Calculated properties

[r2SCAN-L] Ga2InSSeTe (space group Cm, #8) (remark: doubtful: it includes the strain energy of another functional's geometry): ΔE_mix vs. Cm InGa2Te2Se and Cm InGa2S2Se = 8.426 meV/atom
[LDA] In2Ga4TeS3Se2 (space group Cm) (remark: doubtful: it includes the strain energy of another functional's geometry): ΔE_mix vs. Cm InGa2Te2Se and Cm InGa2S2Se = 9.574 meV/atom